[r2SCAN+rVV10] Co4ZrGe6(001) surface (space group I-42m), slab thickness = 12.8 Å: surface energy per unit area = 1.52 J/m2
[r2SCAN+SOC] GaCuPdIr(110) surface (space group F-43m), slab thickness = 6.3 Å (remark: doubtful: it includes the strain energy of another functional's geometry): surface energy per unit area = 1.76 J/m2
[DFT (PBEsol)] BaSrPt2Ga2 (space group P-3m1), (11-20) surface, 6.5 Å film: surface energy per unit area = 0.94 J/m2
[WC] ZnPdZrMg(110) surface (space group F-43m), slab thickness = 4.6 Å (remark: doubtful: it includes the strain energy of another functional's geometry): surface energy per unit area = 1.69 J/m2
[SevenNet-l3i5 (machine-learned potential)] ordered Zr0.5Ti0.5Pd(110) surface (space group P4/mmm), slab thickness = 8.7 Å: surface energy per unit area = 1.11 J/m2
[DFT (PBEsol)] In2BiTe (space group Cmcm), (001) surface, 6.1 Å film: surface energy per unit area = 0.20 J/m2
[HISS] PdCo3(0001) surface (space group P6_3/mmc), slab thickness = 8.2 Å (remark: doubtful: it includes the strain energy of another functional's geometry): surface energy per unit area = 0.85 J/m2
[vdW-DF-cx] Cu3Sr(11-20) surface (space group R-3m), slab thickness = 6.2 Å: surface energy per unit area = 1.33 J/m2
[DFT (PBEsol)] Sn4AuRb3(100) surface (space group Pmmn), slab thickness = 7.1 Å: surface energy per unit area = 0.22 J/m2
[SOGGA] TlCs2Cl5(100) surface (space group I4mm), slab thickness = 11.6 Å (remark: doubtful: it includes the strain energy of another functional's geometry): surface energy per unit area = 0.09 J/m2
[r2SCAN meta-GGA] Cu2CaGeSe4(100) surface (space group I-42m), slab thickness = 15.2 Å: surface energy per unit area = 0.65 J/m2
[HSE06 hybrid DFT] Hg3Cd2S3Se2(010) surface (space group Imm2), slab thickness = 6.3 Å: surface energy per unit area = 0.27 J/m2
[HSE12s] Zn2IrY8(100) surface (space group C2/m), slab thickness = 8.4 Å (remark: doubtful: it includes the strain energy of another functional's geometry): surface energy per unit area = 1.22 J/m2
[r2SCAN meta-GGA] KCrOsO6 (space group P312), (11-20) surface, 5.1 Å film (remark: not the ground state): surface energy per unit area = -0.02 J/m2
[r2SCAN+D3(BJ)-ATM+SOC] Hg3SnSe4(100) surface (space group I-42m), slab thickness = 12.5 Å (remark: doubtful: it includes the strain energy of another functional's geometry): surface energy per unit area = 0.26 J/m2
[HSE06 hybrid DFT] Hf3ZrBi2P2 (space group P3m1), (11-20) surface, 9.5 Å film (remark: doubtful: it includes the strain energy of another functional's geometry): surface energy per unit area = 1.53 J/m2
[r2SCAN+rVV10] V3Mo (space group Immm), (100) surface, 9.0 Å film: surface energy per unit area = 3.35 J/m2
[PET-MAD-S 1.6 (machine-learned potential)] AlZn2AgSc4(10-10) surface (space group R-3m), slab thickness = 4.1 Å: surface energy per unit area = 1.50 J/m2
[HSE06 hybrid DFT] ZnCdMg2O4(010) surface (space group Cm), slab thickness = 6.7 Å: surface energy per unit area = 1.07 J/m2
[r2SCAN+SOC] InTi4(010) surface (space group Immm), slab thickness = 7.8 Å (remark: doubtful: it includes the strain energy of another functional's geometry): surface energy per unit area = 1.91 J/m2
[DFT-LDA] ordered YIn0.2Al0.8(110) surface (space group P4/mmm), slab thickness = 10.1 Å (remark: doubtful: it includes the strain energy of another functional's geometry): surface energy per unit area = 1.30 J/m2
[r2SCAN meta-GGA] Ga3AlP3As (space group Pmm2), (010) surface, 9.7 Å film: surface energy per unit area = 0.89 J/m2
[HSE06 hybrid DFT] SrGeN2(001) surface (space group P2_1/c), slab thickness = 7.9 Å: surface energy per unit area = 1.24 J/m2
[HSE06 hybrid DFT] AgIrSc2(110) surface (space group Fm-3m), slab thickness = 6.9 Å (remark: doubtful: it includes the strain energy of another functional's geometry): surface energy per unit area = 1.42 J/m2
[HSE12s] Mg2Rh2Zn (space group P4/mbm), (101) surface, 13.2 Å film (remark: doubtful: it includes the strain energy of another functional's geometry): surface energy per unit area = 1.66 J/m2
[HSE12s+SOC] InNiCoSb(100) surface (space group P2_1), slab thickness = 14.6 Å (remark: doubtful: it includes the strain energy of another functional's geometry): surface energy per unit area = 0.26 J/m2
[HSE06 hybrid DFT] ZnCu2SiSSe3(010) surface (space group Cm), slab thickness = 11.5 Å: surface energy per unit area = 0.46 J/m2
[DFT (PBEsol)] LiO(001) surface (space group Pnma), slab thickness = 9.2 Å: surface energy per unit area = 0.96 J/m2
[HSE06 hybrid DFT] BeTl2GeTe4 (space group I-42m), (001) surface, 13.1 Å film: surface energy per unit area = 0.46 J/m2
[HISS] AlB2(10-11) surface (space group P6/mmm), slab thickness = 10.2 Å (remark: doubtful: it includes the strain energy of another functional's geometry): surface energy per unit area = 1.69 J/m2
[DFT-LDA] Pd4CuIn (space group C2/m), (100) surface, 12.5 Å film (remark: doubtful: it includes the strain energy of another functional's geometry): surface energy per unit area = 2.11 J/m2
[HISS] K2NaCrF6 (space group Fm-3m), (110) surface, 11.7 Å film (remark: doubtful: it includes the strain energy of another functional's geometry): surface energy per unit area = 0.47 J/m2